[GGA-PBEsol] Fe5CoPd4 (Cmmm, no. 65) (remark: doubtful): electronic DOS in a window of about ±0.2 eV centered on the Fermi energy = 0.751 states/eV per atom, spin polarization near EF = -63.56 %
[GGA-PBEsol] MnCo2Mg3 (P4/mmm, no. 123), on the lattice of MnCo2Tl3: electronic DOS in a window of about ±0.2 eV centered on the Fermi energy = 1.252 states/eV per atom, spin polarization near EF = -66.10 %, Voigt–Reuss–Hill shear modulus = 25.05 GPa, VRH Young's modulus = 56.89 GPa, elastic constant C11 = 33.93 GPa, elastic constant C12 = 19.43 GPa